Computed values

Q: What does HSE06+D3(BJ) give for an S vacancy with added 2 H near the interface of amorphous SiO2 on monolayer MoS2 (1.5 Å into the monolayer MoS2 from interface 1) (remark: one site in one model; a broken-symmetry spin state; not checked against measurements)?
A: The binding energy (positive if bound) relative to 2 separate atoms of interstitial H 0.4 Å into the monolayer MoS2 (Fermi level at the CBM of monolayer MoS2) is 2.95 eV.